Simulation summary

Calculations on Si on Zr's site next to Sr on Zr's site in monoclinic ZrO2 (space group P21/c) (charge -1, spin 1/2, about C1 symmetry, nucleus: Zr with 7 O at 2.03 to 2.24 Å, 2.21 Å from the atom with the most spin) with HSE (remark: this charge is never the stable one) yield a quadrupole coupling eQVzz/h of ⁹¹Zr of 29.4 MHz, a field-gradient asymmetry η of 0.65, a net spin on the atom (in its Voronoi cell) of -0.007 electrons, a net s spin on the atom (in its PAW sphere) of -0.002 electrons, a net p spin on the atom (in its PAW sphere) of -0.001 electrons and a net d spin on the atom (in its PAW sphere) of -0.005 electrons.
Calculations on HfS2 (P-3m1) with P on 2.08% of the S sites (6.2×10²⁰ cm⁻³) (bulk layered host at its undoped r2SCAN+rVV10 lattice constants, regularly spaced neutral dopants, without spin-orbit effects) with r2SCAN on r2SCAN+rVV10 geometries (remark: not checked against measurements; one dopant per cell can't show mixed charge states) yield a number of free carriers per dopant in the host's bands of 0.00.
With rev-vdW-DF2, we obtain for the dissociation of adsorbed Al(CH₃)Cl into adsorbed Al(CH₃) and Cl on the Al/Ru-terminated RuAl(110) surface (remark: this method missed its lab check) an activation barrier from the adsorbed reactant of 0.08 eV.
With HSE06-D3//r2SCAN+rVV10, we obtain for NF₃ on aminated m-HfO₂(001) with 3.8 nm⁻² of bridging NH₂ and 3.8 nm⁻² of bridging OH (molecular adsorbate, areal density 0.95 nm⁻²) (remark: not checked against measurements; the surface is metastable, as it has a lower form; at best metastable, as a reacted form is lower in r2SCAN+rVV10) an adsorption energy (negative if bound) of -0.24 eV.